Q: What does r²SCAN + spin-orbit coupling give for free carriers (electrons) in La₄As₂O₄S₅ (space group No. 1)?
A: The absolute Seebeck coefficient S(T = 600 K) at doping level N = 1e+18 cm⁻³ is -723 uV/K, the absolute Seebeck coefficient S(T = 600 K) at doping level N = 1e+19 cm⁻³ is -524 uV/K, the absolute Seebeck coefficient S(T = 600 K) at doping level N = 1e+20 cm⁻³ is -326 uV/K and the absolute Seebeck coefficient S(T = 600 K) at doping level N = 1e+21 cm⁻³ is -128 uV/K.